DFT results

According to r2SCAN, Mg3Ni2Sn3 [No. 63] has a nearest neighbours (Ni–Sn) of 2.51 Å, a nearest neighbours (Mg–Ni) of 2.78 Å and a nearest neighbours (Mg–Sn) of 2.91 Å. At the r2SCAN level, Mg2MnNbN4 [No. 10] shows a nearest neighbours (Mn–N) of 2.03 Å, a nearest neighbours (Nb–N) of 2.07 Å and a nearest neighbours (Mg–N) of 2.17 Å. According to r2SCAN+rVV10, BaCuSnP [No. 129] has a nearest neighbours (Cu–P) of 2.39 Å, a nearest neighbours (Sn–Sn) of 2.92 Å and a nearest neighbours (Ba–P) of 3.27 Å. At the r2SCAN level, Bi2SiO5 [No. 62] shows a nearest neighbours (Si–O) of 1.62 Å and a nearest neighbours (Bi–O) of 2.11 Å.